Simulation summary

| Formula | Symmetry | Functional | Volume per atom [A^3/atom] |
|---|---|---|---|
| TaNbP4 | Cm | PBEsol | 15.6 |